Calculated properties

| compound | space group | system | theory | remark | result |
|---|---|---|---|---|---|
| Mg2Cd2Se3Te | Cm | Tl substituting for Cd (next to 4 Se), 1 in 8 | r2SCAN+D3(BJ) | - | net spin moment of the cell 1 μB; largest spin moment on one atom 0.191 μB |
| CuTa2O6 | Imm2 | - | HSEsol | - | electron effective mass 1.68 m_e |
| Tl2PdCl6 | Fm-3m | (111)-oriented surface, 11.2 Å thick film | DFT-HSE06 | - | calculated smallest direct gap 2.467 eV |
| VTiZrN3 | P3m1 | Ta_{Zr}, sublattice concentration 1/4 | DFT-r2SCAN | doubtful: the cells may differ in a second way, such as a distortion that only some of them made, so their differences needn't come from the stated change | density of states within about 0.4 eV of the Fermi level 0.448 states/eV per atom |
| AlMn8Ti3 | P3m1 | Hf_{Ti} (next to 3 Al, 12 Mn and 1 Ti), sublattice concentration 1/9 | DFT-r2SCAN | - | lattice constant a 4.692 Å; lattice constant c 7.753 Å; mean distance from the doped site to its 16 nearest neighbours 2.821 Å; change in volume per atom 0.995 % |
| Ag2Au2Sr | I4/mmm | (100)-oriented surface, 4.1 Å thick film | SevenNet-l3i5 (machine-learned potential) | - | surface energy 0.67 J/m2 |
| Zn2MnN3 | Cmc21 | - | HSE03 | not the ground state | calculated band gap 0.52 eV |
| Ta15Nb | Cmmm | Mo substituting for Ta (site 2 of 7), 1 in 45 | vdW-DF2 | - | density of states within about 0.4 eV of the Fermi level 1.339 states/eV per atom |
| Co3Fe2 | - | (0001) film, ~8 Å thick ({111} of the parent cubic lattice) | N12 | - | density of states within about 0.2 eV of the Fermi level 0.924 states/eV per atom; spin polarisation near the Fermi level -75.50 %; largest spin moment on one atom 2.617 μB |
| GaAlIn2Sc8 | Imm2 | - | DFT-PBEsol | - | calculated band gap 0.00 eV |
| In3As2Sb | Cmc21 | - | HISS | - | electron effective mass 0.03 m_e |
| Ni6FeCr | P4/mmm | - | PBEsol+DMFT | - | largest lasting moment of a d shell in the paramagnet 2.731 μB; largest instantaneous moment of a d shell 3.235 μB |